At the r2SCAN level, Pt_Pd substitutional defect in amorphous Pd78Cu6Si16 (mean over sites) (remark: this method missed its lab check; a learned potential made the glass; some hops end in hardly any well; sites were chosen for an easy hop of the host's atom) shows an activation energy of the vacancy hop relative to that of Pd itself (difference in barriers minus vacancy binding) of 0.11 eV. According to detailed balance with unit sticking on r2SCAN+rVV10//rev-vdW-DF2, C2H2 adsorbed on the Al/Sc-terminated Al3Sc(111) surface (remark: the same calculation in rev-vdW-DF2 missed its lab check on binding energies) has a log10(kd/s⁻¹) for desorption at 200 °C of -9.5, a log10(kd/s⁻¹) for desorption at 300 °C of -4.9 and a log10(kd/s⁻¹) for desorption at 400 °C of -1.7.